W2Fe3As (space group P63/mmc)
functional: PET-OMat-S (machine-learned potential)
heat of formation: 0.0 eV/atom

SeTeW (space group P-6m2)
functional: r2SCAN+D3(BJ)
energy difference ΔE with respect to the C2/m arrangement having 65% dissimilar-atom pairs: 16.99 meV atom⁻¹

ordered W0.5Mo0.5Co (space group P4/mmm)
functional: MS2
heat of formation: 0.1 eV/atom

Cl5MnRb3 (space group I4/mcm)
functional: PET-OMat-S (machine-learned potential)
heat of formation: -1.9 eV/atom

MnCoPd2Ni8 (space group P-1), +1.6% biaxial strain in the (001) plane
functional: DFT-HSE06
remark: doubtful
DOS within ~0.4 eV of E_F: 0.245 states/eV per atom

SnPb5Se5Te (space group P3m1)
functional: DFT-r2SCAN
D_calc: 7.746 g cm⁻³
mean NN distance: 3.076 angstrom
a-axis length: 4.391 angstrom
mean Pb-site bond distance (CN = 6): 3.121 angstrom

Cd3SSe5Zn3 (space group P3m1)
functional: SCAN
calculated bandgap energy: 1.0 eV

IrSe12Y6 (space group R-3)
functional: DFT-PBEsol
V/N: 25 Å^3/atom

BeCd5S3Te3 (space group Cm), -3.6% biaxial strain in the (001) plane, other dimensions held
functional: DFT-PBEsol
direction-averaged hole mass m_h (harmonic mean): 0.286 m0
strain energy: 28.83 meV atom⁻¹
⟨σ_∥⟩ (tension positive): -4.987 GPa

Ag2Cr2S6Sn (space group C2/c)
functional: PBEsol+DMFT
largest screened d-shell local moment in the paramagnetic phase: 3.111 Bohr magnetons
maximum short-time (τ = 0) d-shell moment: 3.322 Bohr magnetons

Sr3MnFeO7 (space group Cmcm)
functional: HSE12s
remark: not the ground state; doubtful: it includes the strain energy of another functional's geometry
energy relative to the I4mm ordering: -7.241 meV atom⁻¹

Ba3Ga3O14SbSi2 (space group P321)
functional: DFT-r2SCAN
a-axis length: 8.504 angstrom
unit-cell parameter c: 5.205 angstrom
D_calc: 5.211 g cm⁻³
mean NN distance: 1.863 angstrom

BaCaCuGe3Zn4 (space group P-4m2), -3% biaxial strain in the (001) plane
functional: PET-OMat-S (machine-learned potential)
strain energy: 7.816 meV atom⁻¹
⟨σ_∥⟩ (tension positive): -2.256 GPa

cristobalite-like germanium(IV) selenide (space group I-42d)
functional: DFT-r2SCAN
incompressibility: 20 GPa

PdPtV (space group Fmm2)
functional: mBEEF
remark: doubtful: it includes the strain energy of another functional's geometry
energy relative to the Pmmm ordering: -7.776 meV atom⁻¹

Br4CaRb2 (space group I4/mmm)
functional: rMS-RPBEl
electron band mass: 0.43 m0